Calculated properties

| formula | symmetry | case | functional | remark | directionally averaged hole effective mass (harmonic mean) [mₑ] |
|---|---|---|---|---|---|
| CB4Cl6O | R3m | +1.5% shear strain between [0001] and [11-20] | HSE06+D3 | doubtful | 4.309 |